Computed values

Crystal  Case  Functional  Remark  Leaving-group distance d(W–O_lg) at the attacked W [Å]  d(W–F) between the attacked atom and the F from the molecule [Å]  Separation of the migrating hydrogen from the molecule-derived fluorine [Å]  r(leaving O···transferred H) [Å]
glassy WO$_3$  reaction W-O + HF → W-F + H-O of one molecule with one W-O bond, in the pre-reactive complex for attack at W in 6-fold O coordination, at a typical 1.93 Å bond to a leaving O that links 2 W at an angle of 109°  r2SCAN+rVV10  a learned potential made the glass; its cells are open ones, with large voids  1.92  3.99  0.94  2.82